compound; theory; remark; result
MoOs/a-Al2O3; r²SCAN; a learned potential made the glass; "workfunction of the detached gate metal 4.123 eV; W_sep (unrelaxed) 2.287 J/m2"
crystalline NbTi on amorphous ZrO2 with 2 O/nm² between them; r²SCAN; a learned potential made the glass; "workfunction of the detached gate metal 4.239 eV; W_sep (unrelaxed) 3.703 J/m2"
crystalline Al3V/a-Al2O3, with 7 O/nm² at the interface; r²SCAN; a learned potential made the glass; "workfunction of the detached gate metal 4.338 eV; W_sep (unrelaxed) 2.117 J/m2"
BiSi/a-ZrO2; r²SCAN; a learned potential made the glass; "workfunction of the detached gate metal 4.164 eV; W_sep (unrelaxed) 0.451 J/m2"
IrSn/a-ZrO2; r²SCAN; a learned potential made the glass; "workfunction of the detached gate metal 4.406 eV; W_sep (unrelaxed) 0.418 J/m2"
crystalline WZr on amorphous ZrO2 with 7 O/nm² between them; r²SCAN; a learned potential made the glass; "workfunction of the detached gate metal 4.081 eV; W_sep (unrelaxed) 3.205 J/m2"
Mo3Sc/a-ZrO2; r²SCAN; a learned potential made the glass; "workfunction of the detached gate metal 3.289 eV; W_sep (unrelaxed) 3.714 J/m2"
Al3Zn/a-ZrO2; r²SCAN; a learned potential made the glass; "workfunction of the detached gate metal 4.120 eV; W_sep (unrelaxed) 1.953 J/m2"
Co3Ga/a-HfO2; r²SCAN; a learned potential made the glass; "workfunction of the detached gate metal 4.317 eV; W_sep (unrelaxed) 1.301 J/m2"
largely disordered Lu on amorphous HfO2 with 2 O/nm² between them; r²SCAN; a learned potential made the glass; "workfunction of the detached gate metal 3.219 eV; W_sep (unrelaxed) 4.511 J/m2"
crystalline Al3Ta/a-Al2O3, with 2 O/nm² at the interface; r²SCAN; a learned potential made the glass; "workfunction of the detached gate metal 4.237 eV; W_sep (unrelaxed) 1.834 J/m2"
crystalline Ta/a-HfSiO4, with 4.5 O/nm² at the interface; r²SCAN; a learned potential made the glass; "workfunction of the detached gate metal 4.581 eV; W_sep (unrelaxed) 1.676 J/m2"
largely disordered Sr3Ti/a-HfO2; r²SCAN; a learned potential made the glass; "workfunction of the detached gate metal 2.741 eV; W_sep (unrelaxed) 3.518 J/m2"
Ru3Al/a-HfO2; r²SCAN; a learned potential made the glass; "workfunction of the detached gate metal 4.374 eV; W_sep (unrelaxed) 2.425 J/m2"
crystalline Ni on amorphous HfSiO4 with 4.5 O/nm² between them; r²SCAN; a learned potential made the glass; "workfunction of the detached gate metal 6.007 eV; W_sep (unrelaxed) 1.489 J/m2"
crystalline Be on amorphous HfSiO4 with 4.5 O/nm² between them; r²SCAN; a learned potential made the glass; "workfunction of the detached gate metal 4.220 eV; W_sep (unrelaxed) 2.275 J/m2"
crystalline Cu3Pt on amorphous HfO2 with 4.5 O/nm² between them; r²SCAN; a learned potential made the glass; "workfunction of the detached gate metal 6.293 eV; W_sep (unrelaxed) 2.364 J/m2"
Ta3Sc/a-Al2O3; r²SCAN; a learned potential made the glass; "workfunction of the detached gate metal 3.148 eV; W_sep (unrelaxed) 3.745 J/m2"
crystalline MoTiC2 on amorphous HfO2 with 7 O/nm² between them; r²SCAN; a learned potential made the glass; workfunction of the detached gate metal 5.593 eV
HfSb/a-HfO2; r²SCAN; a learned potential made the glass; "workfunction of the detached gate metal 3.995 eV; W_sep (unrelaxed) 1.348 J/m2"
crystalline NbPd/a-ZrO2; r²SCAN; a learned potential made the glass; "workfunction of the detached gate metal 4.114 eV; W_sep (unrelaxed) 3.021 J/m2"
crystalline W3ScN4/a-HfO2, with 4.5 O/nm² at the interface; r²SCAN; a learned potential made the glass; workfunction of the detached gate metal 5.492 eV
Co3In/a-HfO2; r²SCAN; a learned potential made the glass; "workfunction of the detached gate metal 4.223 eV; W_sep (unrelaxed) 0.603 J/m2"
crystalline Cu3Pt on amorphous ZrO2 with 7 O/nm² between them; r²SCAN; a learned potential made the glass; "workfunction of the detached gate metal 6.011 eV; W_sep (unrelaxed) 2.433 J/m2"